Calculated properties

monoclinic HfO2 [P21/c], Te on O's site, charge -1, spin 1/2, on the O site with 3 Hf at a mean 2.08 Å, about C1 symmetry, nucleus: O with 4 Hf at 2.10 to 2.27 Å, 2.1 Å from the atom with the most spin by HSE06 → isotropic part of the ¹⁷O hyperfine tensor 1.46 MHz, A$_{dip}$(¹⁷O) (A∥ = A$_{iso}$ + 2A_dip) -6.82 MHz, ¹⁷O C$_{Q}$ -0.52 MHz, η$_{EFG}$ 0.46, Voronoi atomic spin population ρ 0.077 electrons, spin-up minus spin-down p occupation in the atom's PAW sphere 0.015 electrons